| Compound | Symmetry | System | Theory | Result |
|---|---|---|---|---|
| Sc3Ag2Ga4 | C2/m | (110) surface, 11.8 Å film | DFT (r2SCAN) | WF 3.7 eV |
| InAlP2 | Pm | Se substituting for P (site 1 of 6), 1 in 12 | PET-OMAD-S (machine-learned potential) | substitution energy E_sub -0.4 eV |